| crystal | symmetry | case | theory | remark | substitutional energy [eV] |
|---|---|---|---|---|---|
| Sc2InGaO6 | R3 | Zn incorporated on the Ga sublattice, 1 out of 4 | MACE-MPA-0+D3(BJ) (machine-learned potential) | - | 2.3 |
| B2NAs | P-4m2 | S incorporated on the As sublattice, 1 out of 8 | PET-OMat-S (machine-learned potential) | - | -0.6 |
| Co3NiSi8 | P-1 | Al incorporated on the Si sublattice (next to 2 Co and 2 Ni), 1 out of 24 | PBEsol | - | 0.2 |
| ordered CdSe0.5Te0.5 | R3m | As incorporated on the Te sublattice, 1 out of 7 | optB88-vdW | doubtful | 1.3 |
| zinc silicon nitride (ZnSiN2) | R3m | Ga incorporated on the Si sublattice, 1 out of 7 | PET-MAD-S 1.6 (machine-learned potential) | - | 1.3 |
| γ-indium monoselenide | R3m | Sn incorporated on the In sublattice (site 1 of 2), 1 out of 14 | r²SCAN+D3(BJ) | - | 1.5 |
| ThBiSe | P4/nmm | Y incorporated on the Th sublattice, 1 out of 8 | PET-MAD-S 1.6 (machine-learned potential) | - | -0.5 |
| BN | P-6m2 | Sn substituting for B (site 1 of 2), 1 in 18 | LDA | doubtful: it includes the strain energy of another functional's geometry | 6.6 |
| cubic BaSnO3 | Pm-3m | V substituting for Sn, 1 in 8 | PBE | - | -1.9 |
| ordered Sn0.25Si0.75 | P-4m2 | As incorporated on the Sn sublattice, 1 out of 8 | LDA | doubtful: it includes the strain energy of another functional's geometry | 0.1 |
| LaY3Se4 | Pm-3m | Zr substituting for La, 1 in 4 | r2SCAN | - | 1.7 |
| ordered WS1.75Te0.25 | P3m1 | P incorporated on the S sublattice (site 2 of 7), 1 out of 21 | PBE | doubtful: it includes the strain energy of another functional's geometry | 1.5 |
| TaMoS2Se2 | P3m1 | Te substituting for Se (next to 3 Mo), 1 in 8 | PBE+D3(BJ) | - | 0.6 |
| inverse spinel magnesium gallate | Imma | Ti incorporated on the Ga sublattice (6-fold site), 1 out of 8 | PBEsol | - | -2.1 |
| Sr2HfO4 | Pbam | Ba incorporated on the Sr sublattice, 1 out of 8 | MACE-MPA-0 (machine-learned potential) | - | 0.8 |
| GeSc2Sb2Te7 | P3m1 | I substituting for Te (site 3 of 7), 1 in 21 | r2SCAN | doubtful: it includes the strain energy of another functional's geometry | 0.0 |
| NbMoS4 | P-6m2 | Ta incorporated on the Nb sublattice, (0001)-oriented, in-plane biaxial strain of +3%, 1 of 4 sites doped | PET-OMat-S (machine-learned potential) | doubtful: it includes the strain energy of another functional's geometry | -0.1 |
| Bi3SbTe6 | Cm | As incorporated on the Te sublattice (site 1 of 6), 1 out of 18 | PBE+D3(BJ) | - | 0.9 |
| ordered Ga0.75Al0.25As | Pm | Fe incorporated on the Ga sublattice (site 1 of 3), 1 out of 12 | PBEsol | - | 2.0 |
| tungsten mononitride (WN) | P63/mmc | Sb incorporated on the W sublattice (site 2 of 2), 1 out of 16 | r2SCAN | doubtful | 3.9 |
| ordered SnS1.25Se0.75 | Pm | Bi incorporated on the Se sublattice (site 3 of 3), 1 out of 6 | PBE+D3(BJ) | doubtful | 1.2 |
| HfPtS2Se2 | Pm | Sb substituting for Se (next to 2 Hf and 1 Pt), 1 in 8 | vdW-DF-C09 | doubtful: it includes the strain energy of another functional's geometry | 1.4 |
| Hf2TiCN2 | P3m1 | P incorporated on the C sublattice, 1 out of 4 | PBEsol | - | 1.2 |
| LiCa2Tl | Fm-3m | Zn incorporated on the Tl sublattice, 1 out of 8 | PET-MAD-S 1.6 (machine-learned potential) | - | 1.0 |
| MoSeTe | P-6m2 | Al incorporated on the Mo sublattice (next to 6 Se), 1 out of 8 | rev-vdW-DF2 | - | 2.2 |
| In4GaAlN6 | P3m1 | S incorporated on the N sublattice (site 4 of 6), 1 out of 18 | LDA | doubtful: it includes the strain energy of another functional's geometry | 0.9 |
| BaSeS | Cc | As substituting for S, 1 in 8 | PBEsol | doubtful: it includes the strain energy of another functional's geometry | 1.6 |
| Re2C | P63/mmc | Mn incorporated on the Re sublattice, 1 out of 16 | PBEsol | - | 0.3 |
| LiMgVO4 | Cmcm | Pt substituting for Li, 1 in 4 | PBEsol | - | 5.9 |
| Y2AsBr3 | P4/mmm | Sn incorporated on the As sublattice, 1 out of 4 | PET-MAD-S 1.6 (machine-learned potential) | - | 1.8 |
| ordered Si0.5Ge0.25Sn0.25 | P-4m2 | Bi incorporated on the Sn sublattice, (001)-oriented, in-plane biaxial strain of +0.75%, 1 of 8 sites doped | LDA | doubtful: it includes the strain energy of another functional's geometry | 1.0 |
| LiScS2 | R-3m | P incorporated on the S sublattice, 1 out of 26 | MACE-MPA-0 (machine-learned potential) | - | 2.3 |